WTeS (C2/m), 2D sheet, 2L by r²SCAN -> me* 0.53 m_0